[r2SCAN+rVV10] a free-standing (011) film of 8 cation layers cut from monoclinic (P21/c) ZrO2, with 3 H2O taken up on each face per 38 Å² cell (remark: not checked against measurements): σ_surf along the 5.13 Å cell vector (tension-positive convention) = 0.14 N/m, in-plane surface stress normal to the 5.13 Å lattice vector (positive = tensile) = 0.06 N/m, magnitude of the shear component of the surface stress along the 5.13 Å axis = 0.31 N/m